Calculated properties

compound  space group  functional  remark  ΔE_f [eV/atom]
Sr2AgZn  Amm2  LDA  -  -0.24
Cs2CaCd2Te4  C2/m  r2SCAN+D3(BJ)-ATM  -  -1.18
Ba3O2Te  P-3m1  rSCAN  doubtful: it includes the strain energy of another functional's geometry  -2.29
Mg2AuAs  Fm-3m  HSE  -  -0.47
Sc2BiSb5S12  P1  r²SCAN  -  -0.75
HfPdSi  P-6m2  vdW-DF3-opt1  -  -0.83
ordered Cs0.75Rb0.25O  C2  LDA  -  -1.21
Rb2PbSe2O8  R-3m  r²SCAN  -  -1.33
Lu3SnC  Pm-3m  optB88-vdW  -  -0.70
LaMnGa  P4/nmm  SevenNet-0 (machine-learned potential)  not the ground state  -0.27
ordered Sr0.8Ba0.2S  I4/mmm  WC  doubtful: it includes the strain energy of another functional's geometry  -2.19
HfAl2  P6/mmm  RPA@r2SCAN  doubtful: it includes the strain energy of another functional's geometry  -0.33
Rh2ZnAl  P4/mmm  BEEF-vdW  -  -0.80
LiAg5Sb2O8  P-4  HSE  -  -0.73
Ga2AlAsSb2  P3m1  MS-PBEl  -  -0.19
WRu2Ir  P4/mmm  RPA@r2SCAN  -  -0.17